First-principles data

Formula & Space group & System & Theory & Remark & Result \\
\hline
Br–Si–CH2–Si–CH3 dimers at +1.5% strain & - & - & VASP (PBE, half hole) & - & left-atom Si 2p core level shift 0.55 eV \\
LAU-type SiO2 at 393 K and 4 bar & - & 20% Xe in Kr, emptied to 0.02 bar & VASP (rev-vdW-DF2) & - & adsorption working capacity 0.888 mmol/g; fraction released 89.4 % \\
trigonal CaBe$_2$As$_2$ & P$\bar{3}$m1 & - & DD-r²SCANH with spin-orbit coupling & - & calculated band gap E$_g$ 1.34 eV \\
zircon-type erbium vanadate & - & - & r2SCAN & 4f moments left out & magnetic moment per atom 0.00 μB/atom \\